Simulation summary

reaction tmm* + O* → CH2C(CH)CH2* + OH* on Ru(0001), tmm: trimethylenemethane by harmonic transition-state theory on r2SCAN+rVV10//rev-vdW-DF2 (remark: the same calculation in rev-vdW-DF2 missed its lab check on barriers) → log10 of the forward rate constant in s⁻¹ (200 °C, per site at unit coverages) -5.8, log10 of the forward rate constant in s⁻¹ (300 °C, per site at unit coverages) -2.5, log10 of the forward rate constant in s⁻¹ (400 °C, per site at unit coverages) -0.1, log10 of the backward rate constant in s⁻¹ (300 °C, per site at unit coverages) 4.7